TPSSh predicts that Al2PAs [C2/m, No. 12] has a calculated Eg (direct) of 1.109 eV.
Experimentally, unstrained FeSi2 (ferdisilicite, tetragonal, P4/mmm) has a density of 5.05 g/cm³ (X-ray density). Experimentally, unstrained FeSi2 (α, P4/mmm) has a = 2.69, c = 5.13 Å. r2SCAN predicts that the iron silicide FeSi2 [P4/mmm, No. 123] (uniaxially strained by -1% along [001]) has a unit-cell parameter a of 2.686 Å, a unit-cell parameter c of 5.057 Å, a ρ of 5.099 g/cc, an avg. NN distance rNN of 2.325 Å, a minimum distance from Fe to its nearest neighbors of 2.342 Å and a d_max from Fe to its first coordination shell of 2.342 Å.